Calculated properties

SiH3 on the Si-terminated (112) surface of tetragonal MoSi2 bearing 9.7 CO species per nm² (1.24 nm² cell) was studied in rev-vdW-DF2 (remark: the surface itself rearranges; the layer rearranges into a lower form than its reference; an adsorbed state may be short-lived; the layer has a lower arrangement that the search missed; may include a further rebuilding of the surface), where its shortest bond from adsorbate Si to surface Si equals 2.40 Å and its d_max(Si-H) within the adsorbate equals 1.49 Å.
Within rev-vdW-DF2, SiH2CH3 adsorbed on Si-terminated Mo3Si(110) precovered with 3.7 N(CH3)2 per nm² (1.35 nm² cell) (remark: the layer rearranges into a higher form than its reference, and a lower one may exist; the search may have missed a lower arrangement of the layer) is found to have a shortest bond from adsorbate Si to surface Si of 2.40 Å, a minimum adsorbate–surface Si–Mo distance of 2.50 Å, a minimum adsorbate–surface H–Mo distance of 1.79 Å, an adsorbate C–H bond length of 1.10 Å, an adsorbate C–Si bond length of 1.88 Å and a d_max(Si-H) within the adsorbate of 1.77 Å.